With SCAN, we obtain for Ta2Li2SeTe3 (P3m1, #156) (at 1 GPa) a hole effective mass mh* harmonically averaged over directions of 0.776 m₀.
Calculations on AgYO2 (R-3m, #166) with PBEsol (remark: doubtful) yield a hole effective mass mh* harmonically averaged over directions of 0.761 m₀.
Calculations on Xe (P63/mmc, #194) with EV93 (remark: doubtful) yield a hole effective mass mh* harmonically averaged over directions of 2.411 m₀.
With TPSS, we obtain for MgSiN2 (Cm) (on the lattice of MgGeN2) (remark: doubtful) a hole effective mass mh* harmonically averaged over directions of 1.437 m₀.
With SCAN, we obtain for HgAgSI (Pmma, #51) (+1.6% biaxial strain in the (001) plane) (remark: doubtful) a hole effective mass mh* harmonically averaged over directions of 1.435 m₀.
Calculations on orthorhombic tridymite (SiO2) (C2221, #20) with r²SCAN (remark: doubtful) yield a hole effective mass mh* harmonically averaged over directions of 2.690 m₀.
Calculations on CaRbCl3 (P4/mbm, #127) (on the lattice of RbSrCl3) with r²SCAN (remark: doubtful) yield a hole effective mass mh* harmonically averaged over directions of 2.126 m₀.
Calculations on Pb3GeSe4 (I4/mmm) with r²SCAN yield a hole effective mass mh* harmonically averaged over directions of 0.120 m₀ and a 50th-percentile optical transition energy of 2.560 eV.
With LDA, we obtain for HgCaKSb (P-43m, #215) (on the lattice of KBaHgSb) (remark: doubtful) a hole effective mass mh* harmonically averaged over directions of 0.370 m₀.
With SCAN, we obtain for C8H6S2 (P21/c, #14) (-0.75% uniaxial strain along [001]) a hole effective mass mh* harmonically averaged over directions of 5.191 m₀.
With mBJ, we obtain for SnMg7O8 (R-3m, #166) (remark: doubtful: the gap is so narrow that the bands may be inverted) a hole effective mass mh* harmonically averaged over directions of 0.818 m₀.
With PBEsol+D3(BJ), we obtain for LaPbPSe (R3m, #160) a hole effective mass mh* harmonically averaged over directions of 0.290 m₀.
Calculations on Pt4K2SeS5 (Cm, #8) (on the lattice of Rb2Pt4SeS5) with r²SCAN (remark: doubtful: two programs disagree under PBEsol) yield a hole effective mass mh* harmonically averaged over directions of 1.287 m₀.
Calculations on TlMgSbBr6 (P312) (at 2 GPa) with PBEsol yield a hole effective mass mh* harmonically averaged over directions of 1.798 m₀.
With PBEsol, we obtain for ZnS (P3m1, #156) (+2% biaxial strain in the (10-10) plane) a hole effective mass mh* harmonically averaged over directions of 0.395 m₀, an E_strain of 5.937 meV/atom and a direction-averaged in-plane stress σip (positive for tension) of 2.671 GPa. Measurements on unstrained ZnS (phase not stated) find a hole mass of 0.59 m_e.
With MS0, we obtain for PbAu2SiSe4 (I222) a hole effective mass mh* harmonically averaged over directions of 0.810 m₀.
Calculations on ordered WSe1.5Te0.5 (P3m1, #156) with rev-vdW-DF2 yield a hole effective mass mh* harmonically averaged over directions of 1.048 m₀.
Calculations on Zn3Mg2S2Te3 (R3m, #160) (-3% uniaxial strain along [1-100], other dimensions held) with PBEsol yield a hole effective mass mh* harmonically averaged over directions of 0.274 m₀, an E_strain of 6.469 meV/atom and a uniaxial stress (tension positive) of -2.576 GPa.
With LDA, we obtain for C5H4N2O3Te2 (P-1, #2) a hole effective mass mh* harmonically averaged over directions of 1.839 m₀.
Calculations on Ti3Pt2NiSi3 (P3m1) (+2% uniaxial strain along [11-20]) with LAK yield a hole effective mass mh* harmonically averaged over directions of 0.893 m₀.
Calculations on AlSc2Y3N6 (Pmm2, #25) with r²SCAN yield a hole effective mass mh* harmonically averaged over directions of 0.385 m₀.
With SCAN, we obtain for Mo2HfSe8 (P-3m1, #164) a hole effective mass mh* harmonically averaged over directions of 0.547 m₀.
Calculations on BaZnO2 (P3121) with WC yield a hole effective mass mh* harmonically averaged over directions of 2.432 m₀.
With LDA, we obtain for MgTa2O6 (P42/mnm) (-3% biaxial strain in the (001) plane) a hole effective mass mh* harmonically averaged over directions of 1.743 m₀.